Simulation summary

## fcc rhodium, V_Rh-mediated Zn_Rh diffusion, path: the lowest for long-range travel
DFT (r2SCAN) results
remark: a rival form or path lies close; the same calculation in PBEsol missed its lab check
migration volume (positive if pressure raises the barrier): 2.1 Å³
slope of the migration barrier with tensile biaxial strain in the (111) plane (minimum over orientations): -72 meV/%
slope of the migration barrier with tensile biaxial strain in the (111) plane (maximum over orientations): -46 meV/%
slope of the migration barrier with tensile strain under uniaxial stress along [100] (minimum over orientations): -107 meV/%
slope of the migration barrier with tensile strain under uniaxial stress along [100] (maximum over orientations): 32 meV/%

## surface-hydroxylated α-Al2O3(0001) with bridge-bonded OH at an areal density of 15.3 nm⁻², band of the O-H stretch of weakly hydrogen-bonded OH bonded to two Al (one mode per cell) at the reacting site after the step O-H* + HfI4 → O-HfI3* + HI, 1.4 nm² per periodic cell
r2SCAN+rVV10 results
remark: the product may have lower forms
mean length of the stretching bonds: 0.962 Å
Cartesian force constant between the bond's two atoms (along the bond): 48.2 eV/Å²
hydrogen-bond length from H to I: 2.73 Å

## a free-standing (111) film of 5 cation layers cut from polar orthorhombic (Pca21) ZrO2, polar axis c, bare
r2SCAN+rVV10 results
remark: not checked against measurements
mean bond length of O bound to 2 cations (at the polarization's positive face): 2.01 Å
mean Bader charge of O bound to 2 cations (at the polarization's positive face): -1.27 e
mean bond length of O bound to 3 cations (at the polarization's positive face): 2.18 Å
mean Bader charge of O bound to 3 cations (at the polarization's positive face): -1.34 e
mean bond length of O bound to 4 cations (at the polarization's positive face): 2.23 Å
mean Bader charge of O bound to 4 cations (at the polarization's positive face): -1.37 e

## hydroxylated monoclinic HfO2(-111) surface (2.3 terminal OH/nm², 2.3 bridging OH/nm²), O atom (in C2H6HfO2; bonded to C and Hf) of the adsorbed product of the step O-H* + O-Hf(OMe)3* → (O)2Hf(OMe)2* + MeOH (earlier: Hf(OMe)4 monomer binds at O-H and loses OMe as MeOH), surface coverage 0.76 nm⁻²
r2SCAN+rVV10 results
remark: the product may have lower forms
bond length O-C: 1.40 Å
bond length O-Hf: 1.91 Å
height above the adsorbate-free surface's top heavy atom: 2.3 Å